Simulation summary

When the (11-20) surface of In2AlSb3 (space group P3m1) (9.1 Å film) is calculated with GGA-PBE (remark: doubtful: it includes the strain energy of another functional's geometry), the surface energy γ is 0.39 J/m2.

When the (110) surface plane of Li2ScAg2 (space group C2/m) (10.4 Å film) is calculated with GGA-PBEsol, the surface energy γ is 1.04 J/m2.

When the (0001) surface plane of MoPb2 (space group P6222) (12.6 Å film) is calculated with PW91 (remark: doubtful: it includes the strain energy of another functional's geometry), the surface energy γ is 0.50 J/m2.

We ran SevenNet-0 (machine-learned potential) on the (100) surface plane of NaAs (space group P212121) (8.9 Å film) and found that its surface energy γ is 0.29 J/m2.